[r2SCAN] Ag2Sn2Bi (P4/mbm): formation energy = 0.20 eV/atom
[r2SCAN] TaMoB (Cmcm): formation energy = -0.60 eV/atom
[r2SCAN] La₄Ni₂Zn₃ (#10): formation energy = -0.33 eV/atom
[r2SCAN] SrSn2Ge2 (P-3m1): formation energy = -0.26 eV/atom
[r2SCAN+U+rVV10] RbKCoCl₄ (#11): formation energy = -1.75 eV/atom
[r2SCAN] ScMgNb (#129): formation energy = 0.00 eV/atom
[r2SCAN] Ti₄FeCo₃ (#123): formation energy = -0.37 eV/atom
[r2SCAN+rVV10] TiSiTe (#129): formation energy = -0.70 eV/atom
[r2SCAN] Y₄Rh₃Si (#25): formation energy = -0.84 eV/atom
[r2SCAN] PtCrO₄ (#109): formation energy = -1.41 eV/atom
[r2SCAN+rVV10] La₄YAs₅ (#87): formation energy = -1.82 eV/atom
[r2SCAN] Fe₃Pd (#123): formation energy = -0.05 eV/atom
[r2SCAN] Y2IrSi3 (P63/mmc): formation energy = -1.01 eV/atom
[r2SCAN] TiTa₄ (#166): formation energy = 0.04 eV/atom
[r2SCAN+rVV10] Li₂Sr₅Cl₁₂ (#12): formation energy = -2.71 eV/atom
[r2SCAN+rVV10] Na2BaThTe4 (P2/m): formation energy = -1.50 eV/atom
[r2SCAN+U] AgZnFeF₆ (#163): formation energy = -2.28 eV/atom
[r2SCAN] Nb5RuIr4 (P4/mmm): formation energy = -0.49 eV/atom
[r2SCAN+U+rVV10] KCdVBr6 (C2/c): formation energy = -1.23 eV/atom
[r2SCAN] Zr₄InSiC₂ (#187): formation energy = -0.83 eV/atom
[r2SCAN] Ba₅PdAg₂O (#36): formation energy = -0.83 eV/atom
[r2SCAN] Mg3Pt12Cu (P4/mmm): formation energy = -0.50 eV/atom
[r2SCAN] Ho₃Co₂Ge₃ (#63): formation energy = -0.75 eV/atom
[r2SCAN] LaMgPH₂ (#99): formation energy = -0.83 eV/atom